First-principles data

1. Ca7Sn3O2 [Cmmm], (010) surface: r²SCAN (remark: on (010), next to Ca and Sn, at a higher saddle than the lowest, with the bond at 2.25 Å) r²SCAN transition state energy for dissociative chemisorption of N<sub>2</sub> 1.035 eV
2. In<sub>3</sub>OY<sub>6</sub> (001) surface [No. 36]: r²SCAN (remark: on the In side of (001), next to Y, at a higher saddle than the lowest, with the bond at 1.44 Å) r²SCAN transition state energy for dissociative chemisorption of N<sub>2</sub> -2.238 eV
3. Tm4PtGe3 [Pmm2], (001) surface: r²SCAN (remark: on the first side of (001), next to Ge and Tm, at a higher saddle than the lowest, with the bond at 1.97 Å) r²SCAN transition state energy for dissociative chemisorption of N<sub>2</sub> 0.743 eV
4. CHf<sub>2</sub>N (10-14) surface [No. 166]: r²SCAN (remark: on (10−14), next to C and Hf, at a higher saddle than the lowest, with the bond at 1.30 Å) r²SCAN transition state energy for dissociative chemisorption of N<sub>2</sub> 1.799 eV
5. BiGePr (010) surface [No. 63]: r²SCAN (remark: on the Pr side of (010), next to Ge and Pr, at a higher saddle than the lowest, with the bond at 1.36 Å) r²SCAN transition state energy for dissociative chemisorption of N<sub>2</sub> 1.289 eV
6. Ga<sub>3</sub>GdGeNi (116) surface [No. 139]: r²SCAN (remark: on (116), next to Ga and Gd, at a higher saddle than the lowest, with the bond at 1.25 Å) r²SCAN transition state energy for dissociative chemisorption of N<sub>2</sub> 1.027 eV
7. Al<sub>5</sub>Ra<sub>3</sub> (0001) surface [No. 194]: r²SCAN (remark: on (0001), next to Al and Ra, at a higher saddle than the lowest, with the bond at 1.37 Å) r²SCAN transition state energy for dissociative chemisorption of N<sub>2</sub> 0.345 eV
8. AlB2-type HfB2 [P6/mmm], (10-11) surface: r²SCAN (remark: on (10−11), next to B and Hf, at a higher saddle than the lowest, with the bond at 1.29 Å) r²SCAN transition state energy for dissociative chemisorption of N<sub>2</sub> 0.233 eV
9. Al<sub>3</sub>Mn<sub>2</sub>Si<sub>2</sub> (001) surface [No. 8]: r²SCAN (remark: on the first side of (001), next to Al, at a higher saddle than the lowest, with the bond at 1.20 Å) r²SCAN transition state energy for dissociative chemisorption of N<sub>2</sub> 0.437 eV
10. GaGe<sub>3</sub>Ti<sub>2</sub> (001) surface [No. 38]: r²SCAN (remark: on the first side of (001), next to Ge and Ti, at a higher saddle than the lowest, with the bond at 1.75 Å) r²SCAN transition state energy for dissociative chemisorption of N<sub>2</sub> 1.370 eV